Computed values

We ran r2SCAN+D3(BJ) on the (11-20) surface of TiWN2 (P3m1) (6.1 Å film) and found that its N(E) within ~0.2 eV of E<sub>F</sub> is 0.478 states/eV per atom.

We ran HISS+SOC on a (100)-oriented surface of ordered InAs<sub>0.8</sub>Sb<sub>0.2</sub> (Imm2) (film 6.6 angstroms in thickness) and found that its computed smallest direct gap is 1.253 eV.

We ran HSE06 on Fe substituting for Mo (Fe<sub>Mo</sub>) (next to 2 Mo and 6 V) in V<sub>3</sub>Mo<sub>4</sub> intermetallic (R-3) (1 of 16 replaced) (remark: doubtful) and found that its ΔE<sub>sub</sub> is 1.39 eV.

We ran r2SCAN+D3(BJ) on a (010)-oriented surface of Ba<sub>2</sub>GeO<sub>2</sub>S<sub>2</sub> (P2<sub>1</sub>/m) (film 15.3 angstroms in thickness) and found that its computed smallest direct gap is 3.489 eV.